r²SCAN+U gives KNa2UF6 (R3) a conduction-band effective mass of 0.62 m0.

r²SCAN gives NaMgGaS3O12 (R3c) a nearest-neighbour S–O distance of 1.45 angstrom, a nearest-neighbour Ga–O distance of 1.95 angstrom, a nearest-neighbour Mg–O distance of 1.98 angstrom and a nearest-neighbour Na–O distance of 2.41 angstrom.

r²SCAN+rVV10 gives TlU2Se6 (Immm) a calculated E$_{g}$ (with SOC) of 0.00 eV.

r²SCAN gives GaP$_{2}$Zr$_{6}$ (No. 189) an average Zr Bader charge of 0.97 e, an average Ga Bader charge of -1.85 e and an average P Bader charge of -1.98 e.